{"compound": "orthorhombic B2 O4 Yb1", "space_group": "Pbcn, No. 60", "method": "r2SCAN", "mean phonon frequency (Yb) [cm-1]": 91, "mean phonon frequency (B) [cm-1]": 893, "mean phonon frequency (O) [cm-1]": 514}
{"compound": "AsS2", "space_group": "P21", "method": "r2SCAN + spin-orbit coupling", "undoped Seebeck coefficient with scattering by density of states (900 K) [μV/K]": -478}
{"compound": "Sc2O2S", "space_group": "P63/mmc", "system": "at 600 K", "method": "r2SCAN", "frequency below which heat is carried in 100 nm grains (50%) [cm-1]": 157, "frequency below which heat is carried in 100 nm grains (90%) [cm-1]": 317}
{"compound": "BaZnBi2", "space_group": "I4/mmm", "system": "holes", "method": "r2SCAN + spin-orbit coupling", "remark": "The undoped crystal's own electrons and holes change the coefficient by 10 μV/K or more up to 10²⁰ per cm³ at 300 K, up to 10²¹ at 600 K and up to 10²¹ at 900 K, and the second set's often at heavier doping and lower temperature too. Those values, of which some even have their sign reversed, hang on the overlap, and on giving electrons and holes the same relaxation time. r2SCAN can close a real gap. HSE06 gives these bands no gap", "Seebeck coefficient at 600 K (doping 1e+18 per cm³) [μV/K]": 1, "Seebeck coefficient at 600 K (doping 1e+19 per cm³) [μV/K]": 2, "Seebeck coefficient at 600 K (doping 1e+20 per cm³) [μV/K]": 14, "Seebeck coefficient at 600 K (doping 1e+21 per cm³) [μV/K]": 42}